DFT results

* 4H-SiC (space group P63mc), P on C's site next to a vacancy of Si, 4H polytype, charge -3, on the Si site with 4 C at 1.88 to 1.89 Å and the C site with 4 Si at 1.89 Å: r²SCAN (remark: such values missed their lab check) C 1s binding-energy shift from the defect-free crystal in the initial-state approximation (average of 3 atoms 2.4 Å from the defect center) -2.71 eV